Compound & Symmetry & Method & Volume per atom [Å³/atom] \\
\hline
orthorhombic Mn$_4$FeCo$_3$ & Pmmm, #47 & PBEsol & 11.0 \\